Simulation summary

* isolated Mo adatom on H-covered Si(111) (H bound 1:1 to the top-layer Si atoms), including any reaction with the surface: HSE06+D3(BJ)//r2SCAN+rVV10 (remark: the same calculation in r2SCAN+rVV10 missed its lab check; it reacts with the surface, and a lower structure may well be missing) binding energy relative to the free atom (positive = bound) 2.36 eV
* iridium adatom on copper (111), unreacted with the surface: RPBE (remark: the same calculation in r2SCAN+rVV10 missed its lab check) binding energy relative to the free atom (positive = bound) 3.59 eV
* nickel adatom on cobalt (0001), unreacted with the surface: r2SCAN+rVV10 (remark: this method missed its lab check) binding energy relative to the free atom (positive = bound) 3.78 eV
* a single Pt adatom on Pt(111), unreacted with the surface: RPBE (remark: the same calculation in r2SCAN+rVV10 missed its lab check) binding energy relative to the free atom (positive = bound) 3.87 eV
* lone Au adatom on W-terminated WC(0001) with nothing else adsorbed, unreacted with the surface: DFT-PBEsol (remark: the same calculation in r2SCAN+rVV10 missed its lab check) binding energy relative to the free atom (positive = bound) 4.05 eV
* Mo adatom on single-layer 1T-PtSe2, unreacted with the surface: DFT-PBEsol (remark: the same calculation in r2SCAN+rVV10 missed its lab check; rests on an intact structure that is metastable against reacting with the surface; the program warned about an electronic state) binding energy relative to the free atom (positive = bound) 2.51 eV
* niobium adatom on ruthenium (0001), unreacted with the surface: RPBE (remark: the same calculation in r2SCAN+rVV10 missed its lab check) binding energy relative to the free atom (positive = bound) 6.39 eV
* tungsten adatom on silver (111), unreacted with the surface: DFT-PBEsol (remark: the same calculation in r2SCAN+rVV10 missed its lab check) binding energy relative to the free atom (positive = bound) 2.74 eV
* a single Ru adatom on bare RuO2(110), unreacted with the surface: r2SCAN+rVV10 (remark: this method missed its lab check; the slab's magnetism may be an artefact) binding energy relative to the free atom (positive = bound) 3.59 eV
* isolated Mo adatom on single-layer MoTe2, unreacted with the surface: HSE06+D3(BJ)//r2SCAN+rVV10 (remark: the same calculation in r2SCAN+rVV10 missed its lab check; an atom lies within the surface) binding energy relative to the free atom (positive = bound) 3.84 eV
* a single Ti adatom on monolayer h-BN, unreacted with the surface: rev-vdW-DF2 (remark: the same calculation in r2SCAN+rVV10 missed its lab check) binding energy relative to the free atom (positive = bound) 0.93 eV
* a single Ru adatom on Mo(110), with half a layer of O in threefold hollows (2×1), including any reaction with the surface: DFT-PBEsol (remark: the same calculation in r2SCAN+rVV10 missed its lab check; it reacts with the surface, and a lower structure may well be missing) binding energy relative to the free atom (positive = bound) 5.80 eV